gas-phase dissociative ionization e⁻ + GeEtCl2 → GeEtCl⁺ + Cl + 2 e⁻
functional: PBE0-D3(BJ)//ωB97X-D3(BJ)
remark: not checked against measurements
thermodynamic threshold (T = 0 K): 11.12 eV

gas-phase reaction Al(OiPr)3 → Al(OH)(OiPr)2 + propene
functional: CCSD(T)//PBE0-D3(BJ)
remark: not checked against measurements
enthalpy of activation at 298 K (one step): 263.6 kJ mol⁻¹

Sr2TiO4 member of the Ruddlesden-Popper homologous series, (001) film at +0.5% biaxial strain, space group I4/mmm, the ideal Ruddlesden-Popper cell's axes a ≤ b, single domain at 0 K and fixed strain
functional: r2SCAN+rVV10 with PBEsol's Born charges and ε∞
remark: this method missed its lab check
out-of-plane ε_r between E = −1 and +1 MV/cm: 18.6
out-of-plane polarization change ΔP_⊥ under an applied field of 1 MV/cm: 1.56 μC cm⁻²
stored energy density at an out-of-plane field of 1 MV/cm: 0.79 J/cm³

LuPdAl (P-62m, No. 189), r2SCAN structure
functional: HSE06
average Fermi velocity: 6.58 ×10⁵ m/s

non-crystalline In–Ga–Zn oxide with [In]:[Ga]:[Zn] = 4:1:1, O atom (bonded to 3 In and 1 Ga; 2.79 Å from the defect) at an O vacancy holding one H (charge +1; as H on metal; the missing O was bonded to 4 In; nearest metals In at 2.0 Å, In at 2.3 Å, In at 2.6 Å, In at 2.6 Å and In at 3.5 Å)
functional: r2SCAN
remark: such values missed their lab check; a learned potential made the glass
electric quadrupole coupling constant C_Q of the O-17 nucleus: 4.02 MHz
electric field gradient asymmetry parameter: 0.56

non-crystalline In–Ga–Zn oxide with [In]:[Ga]:[Zn] = 2:1:1, O atom (of a hydroxyl; neighbours In at 2.24 Å (which has 5 O), In at 2.35 Å (6 O), In at 2.48 Å (4 O); H at 0.968 Å; 0.97 Å from the defect) at interstitial H (charge -1; as a hydroxyl; nearest metals In at 2.7 Å, In at 2.8 Å, In at 2.9 Å, Ga at 2.9 Å and Ga at 2.9 Å)
functional: LAK ΔSCF on r2SCAN geometries
remark: a learned potential made the glass; metals trap two of the electrons, and in HSE06 such forms are almost never as stable as charge +1; includes a lasting rearrangement of the glass; without the cell's charged background, about 0.2 eV higher per unit of positive charge
core-electron binding energy shift ΔCEBE of O 1s from the O mean in the defect-free film: 1.71 eV

non-crystalline In–Ga–Zn oxide with [In]:[Ga]:[Zn] = 5:1:6, O atom (bonded to 1 In and 3 Zn; 3.87 Å from the defect) at an O vacancy holding two H (charge +2; as one H on metal and a hydroxyl; the missing O was bonded to 2 In and 1 Ga; nearest metals Ga at 1.7 Å, In at 2.1 Å, Zn at 3.2 Å, In at 3.3 Å and Zn at 3.4 Å)
functional: r2SCAN
remark: not checked against measurements; a learned potential made the glass; without the cell's charged background, about 0.2 eV higher per unit of positive charge; with the core hole its sign may differ
initial-state oxygen 1s core-electron binding energy minus its mean value in the film without defects: 0.06 eV
initial-state oxygen 1s core-electron binding energy minus that of the same atom without the defect: 0.02 eV

bare W(110) surface, reaction SiMe(NMe2)3 → C7H20N3Si* + H* (by C-H scission; SiMe(NMe2)3 = tris(dimethylamino)(methyl)silane), 1.13 nm² cell
functional: RPBE//r2SCAN+rVV10
remark: r2SCAN+rVV10 missed its lab check on barriers; a lower path may exist
activation barrier relative to the adsorbed state: 0.14 eV
transition-state energy referenced to the reactants at infinite separation: 1.27 eV

diamond cubic elemental silicon, interstitial B (B_{i}), charge 0, spin 1/2, about Cs symmetry, nucleus: Si with 1 B at 1.98 Å and 3 Si at 2.36 to 2.52 Å, part of the defect, 1.98 Å from the atom with the most spin
functional: HSE06
remark: this charge is never the stable one
net unpaired spin inside the atomic Voronoi polyhedron: 0.048 electrons
atomic s spin population ρ_s (PAW sphere): 0.004 electrons
p-orbital spin population in the atom's PAW sphere: 0.023 electrons
N_d↑ − N_d↓ in the atom's PAW sphere: 0.009 electrons

gas-phase dissociation Mg(vinyl)Cl → Mg(vinyl) + Cl
functional: B2GP-PLYP-D3(BJ)//ωB97X-D3(BJ)
remark: not checked against measurements
BDE(0 K): 4.82 eV

amorphous HfO2 with 6.7 OH per nm², reaction [C2H5S]* + Hf(NMe2)4 → NMe2* + [C2H5S]Hf(NMe2)3 (Hf(NMe2)4 = tetrakis(dimethylamido)hafnium) at a full inhibitor layer of ethanethiol (bound by EtSH + OH* → C2H5S* + H2O; 3.3 per nm²), less one molecule per cell,, 1.19 nm² cell, gas at 10 Pa
functional: transition-state theory on optB88-vdW//r2SCAN+rVV10
remark: not checked against measurements; an unconfirmed saddle; in the adsorbed product the ligand only bridges to the surface; one patch of a glass that a learned potential made; the separated products may be too high; with estimated vibrations
base-10 logarithm of the per-site net rate in s⁻¹ at 150 °C, assuming no competing reactions: -2.3
base-10 logarithm of the per-site net rate in s⁻¹ at 250 °C, assuming no competing reactions: -2.0
base-10 logarithm of the per-site net rate in s⁻¹ at 350 °C, assuming no competing reactions: -2.9

wurtzite GaN (P63mc), Ge on Ga's site next to O on N's site, charge 0, Cs symmetry, atom: the defect's O, with 3 Ga as neighbours
functional: r2SCAN
on-site force constant along the stiffest axis (all other atoms fixed): 20.9 eV/Å²
second-largest eigenvalue of the single-atom Hessian (all other atoms frozen): 20.4 eV/Å²
on-site force constant along the softest direction (all other atoms fixed): 6.31 eV/Å²